vertical W$_{0.25}$Mo$_{0.75}$Te$_2$/WS$_2$ heterostructure of monolayers / r²SCAN+rVV10 with HSE06 band edges / conduction band discontinuity ΔE$_c$ (positive if higher in W0.25Mo0.75Te2) 0.129 eV
AlOCl on MoSe2 / r²SCAN+rVV10 with HSE06 band edges / conduction band discontinuity ΔE$_c$ (positive if higher in AlOCl) 2.43 eV
MoSeTe on PtS2 / r²SCAN+rVV10 with HSE06 band edges / conduction band discontinuity ΔE$_c$ (positive if higher in MoSeTe) 0.757 eV
vertical WTeS/W$_{0.25}$Mo$_{0.75}$Te$_2$ heterostructure of monolayers / r²SCAN+rVV10 with HSE06 band edges / conduction band discontinuity ΔE$_c$ (positive if higher in WTeS) -0.624 eV
BiOCl on BiOI / r²SCAN+rVV10 with HSE06 band edges / conduction band discontinuity ΔE$_c$ (positive if higher in BiOCl) 0.121 eV
vertical PtS$_2$/ZrS$_3$ heterostructure of monolayers / r²SCAN+rVV10 with HSE06 band edges / conduction band discontinuity ΔE$_c$ (positive if higher in PtS$_2$) 0.364 eV
vertical LaOBr/BiITe heterostructure of monolayers / r²SCAN+rVV10 with HSE06 band edges / conduction band discontinuity ΔE$_c$ (positive if higher in LaOBr) 2.23 eV
vertical LaOBr/In2Se3-tet heterostructure of monolayers / r²SCAN+rVV10 with HSE06 band edges / conduction band discontinuity ΔE$_c$ (positive if higher in LaOBr) 1.62 eV
vertical SnS$_2$/MoS$_2$ heterostructure of monolayers / r²SCAN+rVV10 with HSE06 band edges / conduction band discontinuity ΔE$_c$ (positive if higher in SnS$_2$) -0.758 eV
vertical LaOCl/MoS$_2$ heterostructure of monolayers / r²SCAN+rVV10 with HSE06 band edges / conduction band discontinuity ΔE$_c$ (positive if higher in LaOCl) 2.00 eV
MoS2 on HfSe3 / r²SCAN+rVV10 with HSE06 band edges / conduction band discontinuity ΔE$_c$ (positive if higher in MoS$_2$) 0.498 eV
vertical HfSeS/PdSe$_2$ heterostructure of monolayers / r²SCAN+rVV10 with HSE06 band edges / conduction band discontinuity ΔE$_c$ (positive if higher in HfSeS) -0.974 eV
vertical W$_{0.25}$Mo$_{0.75}$S$_2$/PtSTe heterostructure of monolayers / r²SCAN+rVV10 with HSE06 band edges / conduction band discontinuity ΔE$_c$ (positive if higher in W0.25Mo0.75S2) -0.255 eV
vertical WSeS/PtTeS heterostructure of monolayers / r²SCAN+rVV10 with HSE06 band edges / conduction band discontinuity ΔE$_c$ (positive if higher in WSeS) 1.19 eV
WSeTe on Mo0.75W0.25Te2 / r²SCAN+rVV10 with HSE06 band edges / conduction band discontinuity ΔE$_c$ (positive if higher in WSeTe) 0.463 eV
vertical SnS/HgI$_2$ heterostructure of monolayers / r²SCAN+rVV10 with HSE06 band edges / conduction band discontinuity ΔE$_c$ (positive if higher in SnS) 0.868 eV
vertical HfSe$_2$/MgAl$_2$Se$_4$ heterostructure of monolayers / r²SCAN+rVV10 with HSE06 band edges / conduction band discontinuity ΔE$_c$ (positive if higher in HfSe$_2$) -1.48 eV
vertical MoSe$_2$/PtSTe heterostructure of monolayers / r²SCAN+rVV10 with HSE06 band edges / conduction band discontinuity ΔE$_c$ (positive if higher in MoSe$_2$) -0.0318 eV